DFT results

When ordered Hf0.5Zr0.5GeO4 [C2/m] is calculated with r2SCAN, the mean electron effective mass is 0.36 m_e. We ran PBE on ZrHfO4 [P21] and found that its mean electron effective mass is 1.51 m_e. When Zr3Se2S4 [P-1] (+1% biaxial strain in the (001) plane, other dimensions held) is calculated with PBE+D3(BJ) (remark: doubtful), the mean electron effective mass is 0.55 m_e. We ran PBE on ordered Hf0.5Ti0.5O2 [P-421m] (remark: doubtful) and found that its mean electron effective mass is 3.47 m_e. We ran r2SCAN on ordered Sn0.25Si0.75O2 [P2/m] and found that its mean electron effective mass is 0.45 m_e. Measurements on SiO2 (amorphous) find an electron mass of 0.5 m_e (film, tunnelling effective mass, thermally grown thin oxide, Fowler-Nordheim tunnelling). We ran r2SCAN on SiO2 (silica) [Cmcm] (+0.5% biaxial strain in the (100) plane) and found that its mean electron effective mass is 0.63 m_e. When ordered CuIn0.5Ga0.5O2 [C2/m] is calculated with LDA, the mean electron effective mass is 0.45 m_e. We ran GLLB-SC on GaAl3P3As [Cm] (remark: doubtful) and found that its mean electron effective mass is 0.35 m_e. When TiBr4 (titanium tetrabromide) [C2/c] (+1.2% biaxial strain in the (001) plane) is calculated with PBE+D3(BJ), the mean electron effective mass is 3.53 m_e. We ran r2SCAN on Al5AuS8 [F-43m] and found that its mean electron effective mass is 0.25 m_e. When YAlO3 (yttrium orthoaluminate) [Imma] (-2.25% uniaxial strain along [100]) is calculated with PBEsol, the mean electron effective mass is 0.80 m_e. We ran GFN1-xTB (tight binding) on AlB3N4 [P3m1] (-2% biaxial strain in the (11-20) plane) (remark: doubtful) and found that its mean electron effective mass is 2.03 m_e. When ordered AgTa0.5Nb0.5O3 [R3] is calculated with LDA, the mean electron effective mass is 0.80 m_e. We ran rev-vdW-DF2 on ordered GeS0.5Se0.25Te0.25 [Pm] (remark: doubtful) and found that its mean electron effective mass is 0.24 m_e. When ordered Ba0.5Sr0.5TiO3 [P4/mmm] (+2.4% uniaxial strain along [100], other dimensions held) is calculated with r2SCAN, the mean electron effective mass is 0.63 m_e. When ZrO2 [Pca21] (+0.8% uniaxial strain along [001]) is calculated with PBE (remark: doubtful), the mean electron effective mass is 1.34 m_e. When ordered InTe0.25Se0.5S0.25 [P3m1] is calculated with PBE+D3 (remark: doubtful: the gap is so narrow that the bands may be inverted), the mean electron effective mass is 0.07 m_e. We ran LDA on TiMg2GeO6 [R3] (+1.6% uniaxial strain along [0001]) and found that its mean electron effective mass is 1.26 m_e. We ran PBEsol on Lu2Si2O7 (lutetium pyrosilicate) [C2/m] (+2% biaxial strain in the (010) plane, other dimensions held) and found that its mean electron effective mass is 0.44 m_e. We ran AM05 on BiCs3SbBr9 [P3m1] (+1.12% shear strain between [11-20] and [1-100]) and found that its mean electron effective mass is 0.37 m_e. When Hf3Sr2BaO9 [P-3m1] is calculated with PBEsol, the mean electron effective mass is 0.46 m_e. When InGa3P3As [Cm] (-2% biaxial strain in the (001) plane) is calculated with LDA, the mean electron effective mass is 0.08 m_e. We ran PBEsol on InNbC2 [P63mc] and found that its mean electron effective mass is 0.49 m_e. When Al2O3 [Pna21] is calculated with PBE, the mean electron effective mass is 0.38 m_e.